Relaxed structures from a DFT study of a free-standing (001) film of 6 cation layers cut from polar orthorhombic (Pca21) HfO2; polar axis c, 1×2 cell, with 2 × (OH⁻ added on the positive face and H⁺ added on the negative face), doped with 2 Sc for Hf and 1 O vacancy per 52 Å² cell

They can include metastable forms, forms that only their symmetry keeps from distorting, and reference structures, such as a clean host or a free molecule. Many lattices were held, and may come from another functional. Learned potentials proposed many of the starting structures, and made any amorphous part.

A film (4 H, 22 Hf, 49 O and 2 Sc atoms), relaxed in r2SCAN+rVV10:
77
Lattice="5.0147 0 0 0 10.4495 0 0 0 30.3" pbc="T T F"
H 1.488 1.922 7.02
O 2.108 1.289 7.411
H 3.422 4.764 7.419
O 2.66 4.145 7.466
O 4.618 5.976 8.086
O 0.553 8.6 8.158
O 0.252 3.21 8.304
O 4.328 0.602 8.707
Hf 3.484 2.449 8.709
Hf 1.15 4.899 8.76
Hf 1.142 10.403 8.793
Hf 4.005 7.681 8.902
O 2.328 6.499 9.745
O 2.73 9.149 9.755
O 2.133 1.335 10.009
O 2.65 3.865 10.003
O 0.38 4.628 10.686
O 4.663 7.193 10.685
O 0.438 9.795 10.736
O 4.471 2.106 10.815
Hf 3.668 0.255 11.114
Hf 3.589 5.356 11.217
Hf 1.474 8.046 11.155
Hf 1.279 2.79 11.303
O 2.306 6.59 12.393
O 2.795 9.192 12.359
O 2.275 1.342 12.474
O 2.7 3.987 12.504
O 4.614 0.644 13.108
O 4.608 5.86 13.092
O 0.473 8.453 13.093
O 0.407 3.271 13.193
Hf 3.665 2.41 13.72
Hf 3.726 7.664 13.685
Hf 1.352 10.26 13.676
Hf 1.327 5.061 13.758
O 2.326 6.474 14.94
O 2.752 9.082 14.913
O 2.291 1.24 14.969
O 2.739 3.852 15.007
O 4.636 1.955 15.6
O 0.412 4.573 15.639
O 4.651 7.157 15.577
O 0.407 9.779 15.566
Hf 3.681 0.178 16.193
Hf 1.357 2.783 16.244
Hf 3.667 5.388 16.237
Hf 1.384 8.008 16.178
O 2.737 9.205 17.433
O 2.299 1.366 17.475
O 2.734 3.984 17.537
O 2.324 6.596 17.459
O 0.411 8.506 18.038
O 4.622 0.671 18.068
O 4.651 5.875 18.136
O 0.414 3.259 18.162
Hf 3.722 7.663 18.682
Hf 1.316 10.276 18.673
Hf 3.68 2.44 18.78
Hf 1.361 5.035 18.817
O 2.275 1.191 19.94
O 2.326 6.545 19.947
O 2.735 9.1 19.895
O 2.777 3.863 20.083
O 4.612 1.866 20.626
O 4.732 7.2 20.613
O 0.336 9.741 20.639
O 0.428 4.533 20.696
Sc 1.319 2.693 21.04
Sc 3.74 5.514 21.048
Hf 3.536 0.113 21.185
Hf 1.531 8.059 21.192
O 2.579 9.309 22.424
O 2.485 1.668 22.491
O 2.421 6.499 22.489
H 2.112 1.158 23.217
H 2.749 6.938 23.28
